Computed values

At the r2SCAN level, BaTaNbO6 (space group Pc) shows a magnetic moment of 0.00 μB/atom.

According to r2SCAN, RuOsSi2 (space group Fm-3m) has a magnetic moment of 0.00 μB/atom.

At the r2SCAN level, Y3Sc3RuTe2 (space group P-62m) shows a magnetic moment of 0.09 μB/atom.

At the r2SCAN+D4 level, ScTeI (space group F-43m) shows a magnetic moment of 0.00 μB/atom.